Computed values

- IrS3Sb in Pnma, orthorhombic: r2SCAN+rVV10 calculated band gap 0.70 eV
- Co2Nb2NiSi3Ti in Pnma, orthorhombic, (110)-oriented surface, no spin: DFT-r2SCAN surface energy 2.83 J/m²
- CaGeO3 perovskite in Pnma, interstitial Cl: the study of a defect (r2SCAN, against HSE06's band edges) defect's formation energy in mid-gap, under the growth that favours it 7.72 eV, mid-gap cost of interstitial Cl from its element 6.52 eV
- CGe3Nb5 in P6_3/mcm, hexagonal, (21-32)-oriented surface: r2SCAN+rVV10 surface energy 2.47 J/m²
- Be3Se4Zn in I-42m, tetragonal: r2SCAN+rVV10 hole mass in the lightest direction 0.56 mₑ, hole mass in the heaviest direction 0.63 mₑ, distance from the holes' edge to the other spin's 0.00 eV, holes' distance to the next band at their edge 0.00 eV
- Hg5Cd11P32 in P1: r2SCAN+rVV10 volume 22.9 Å³ per atom
- Hf5N8Sn in C2/m, monoclinic: DFT-r2SCAN density 10.16 g/cm³, energy above competing phases 80 meV/atom, cohesive energy 6.73 eV/atom
- CSi3Sr2Th3 in P6_3/mcm, hexagonal, (0001)-oriented surface, another cut: DFT-r2SCAN surface energy 0.99 J/m²
- wurtzite GaN in P6_3mc, hexagonal: DFT-HSE06 calculated band gap 3.20 eV; vs experimental value: band gap 3.5 eV (bulk)
- CuO24Zn23 in Cmmm, orthorhombic: r2SCANh (remark: the magnetic order is undecided) largest atomic moment 0.72 μB, magnetisation 0.03 T
- Zn2TiO4 in I-42d, (110) surface: r2SCAN+rVV10 (remark: about 1.4 eV less on a face of like energy) semilocal electron affinity 4.80 eV, semilocal ionisation energy 8.52 eV
- Zr5In2B8 in P-6m2: DFT-PBEsol density 6.76 g/cm³, energy above competing phases 38 meV/atom, states at Fermi level 0.31 per eV per atom